Computed values

an α-In2Se3-type monolayer of In2SeTe2 (Se-In-Te-In-Te from the bottom), the polar form is the one with its fourfold metal below, uniform polarization reversal at fixed lattice, starting with the fourfold metal below and sixfold above, s is the path length over all atoms; r²SCAN+rVV10 (remark: not checked against measurements; rough, as the gap is nearly or fully closed); height of the central anion layer above the metals' mean position at s = 0.4 Å: 0.44 angstrom; height of the central anion layer above the metals' mean position at s = 0.81 Å: 0.40 angstrom; height of the central anion layer above the metals' mean position at s = 1.22 Å: 0.33 angstrom; height of the central anion layer above the metals' mean position at s = 1.62 Å: 0.25 angstrom; height of the central anion layer above the metals' mean position at s = 2.03 Å: 0.16 angstrom; height of the central anion layer above the metals' mean position at s = 2.44 Å: 0.06 angstrom